HSEsol predicts that LiAs₃O₈ (P2₁/c) has a ΔH_f of -1.39 eV atom⁻¹.
DFT-r2SCAN predicts that PdPt₂Ag₁₂Au₂₁ intermetallic (Pmmm) has a ΔH_f of -0.07 eV atom⁻¹.
r²SCAN+U gives magnesium manganese oxide (Mg₁₀Mn₃O₁₆) (C2/m) a ΔH_f of -2.66 eV atom⁻¹.
DFT-r2SCAN predicts that Ca₃Pd₁₅Bi₂ intermetallic (P6₃/mmc) has a ΔH_f of -0.40 eV atom⁻¹.
DFT-r2SCAN gives AlAuPtHf₂N (P3m1) a ΔH_f of -0.89 eV atom⁻¹.
r²SCAN+rVV10 predicts that YInS2 (R-3m) has a ΔH_f of -1.63 eV atom⁻¹.
DFT-r2SCAN gives hafnium nitride (Hf₆N₇) (P3̄m1) a ΔH_f of -1.68 eV atom⁻¹.
DFT-r2SCAN predicts that YPt₄Au₄ intermetallic (I4/mmm) has a ΔH_f of -0.38 eV atom⁻¹.
r²SCAN+rVV10 gives sodium bismuth aluminum telluride (NaBi₁₂AlTe₂₁) (P3) a ΔH_f of -0.26 eV atom⁻¹.
DFT-r2SCAN predicts that titanium vanadium carbide (TiVC₂) (I4₁/amd) has a ΔH_f of -0.76 eV atom⁻¹.
r²SCAN+rVV10 gives Rb2ZnBeFeTe4 (I222) a ΔH_f of -0.65 eV atom⁻¹.
r²SCAN+rVV10 predicts that AlSr₃NaAs₂Se₂ (P2/m) has a ΔH_f of -1.57 eV atom⁻¹.
r²SCAN+rVV10 gives CsPt₃Ga₄ intermetallic (R3̄m) a ΔH_f of -0.46 eV atom⁻¹.
r²SCAN+rVV10 gives Ba₂₀OTe₁₉ (Cc) a ΔH_f of -2.12 eV atom⁻¹.
DFT-HSE06 gives CrSi2-type Al₂W a ΔH_f of -0.01 eV atom⁻¹.
r²SCAN+rVV10 predicts that LiRbSi₁₀O₂₁ (P2/c) has a ΔH_f of -2.95 eV atom⁻¹.
DFT-r2SCAN predicts that RbW₃₀Mo₁₂Bi₄ intermetallic (P4/mmm) has a ΔH_f of 0.03 eV atom⁻¹.
DFT-r2SCAN predicts that Y₂Th₃Sn₃ intermetallic (P6₃/mcm) has a ΔH_f of -0.65 eV atom⁻¹.
DFT-r2SCAN gives Zr₆Pt₇Ga₁₆ intermetallic (Fm3̄m) a ΔH_f of -0.73 eV atom⁻¹.
DFT-r2SCAN predicts that iron aluminum silicide (Fe₂Al₃Si) (Fd3̄m) has a ΔH_f of -0.26 eV atom⁻¹.
DFT-r2SCAN gives Ta₁₉Nb₄Pb₂ intermetallic (P4/mmm) a ΔH_f of 0.02 eV atom⁻¹.
DFT-r2SCAN gives Ti₅Ba₂O₇N₂ (Fmm2) a ΔH_f of -2.94 eV atom⁻¹.
DFT-r2SCAN predicts that Ta₄Nb₂Al₇ intermetallic (R3̄m) has a ΔH_f of -0.35 eV atom⁻¹.
r²SCAN+rVV10 gives PbLu6Bi9Te24 (R3m) a ΔH_f of -0.72 eV atom⁻¹.
DFT-r2SCAN gives lanthanum mercury palladium oxide (La₂HgPdO₆) (P2₁/c) a ΔH_f of -2.12 eV atom⁻¹.
DFT-r2SCAN predicts that molybdenum cobalt silicide (Mo₃Co₂Si₃) (Pm) has a ΔH_f of -0.35 eV atom⁻¹.
DFT-HSE06 predicts that ZnSO4 (Pna21) has a ΔH_f of -1.51 eV atom⁻¹. Experiment gives ZnSO4 (Pnma) a formation enthalpy of -978.55 kJ/mol (298 K).
DFT-r2SCAN gives TaIr₂Ga₂ intermetallic (I4/mmm) a ΔH_f of -0.40 eV atom⁻¹.
r²SCAN+rVV10 predicts that 2H-MoSe2 (P63/mmc) has a ΔH_f of -0.75 eV atom⁻¹. Experimentally, MoSe2 (P63/mmc) has a formation enthalpy of -234.4 kJ/mol (298 K, fluorine combustion calorimetry).
r²SCAN+rVV10 predicts that RbSrBi intermetallic (P4/nmm) has a ΔH_f of -0.86 eV atom⁻¹.
DFT-r2SCAN gives DyPdCu₄ intermetallic (F4̄3m) a ΔH_f of -0.38 eV atom⁻¹.
r²SCAN+rVV10 predicts that Sr3Ni4 (C2/m) has a ΔH_f of 0.07 eV atom⁻¹.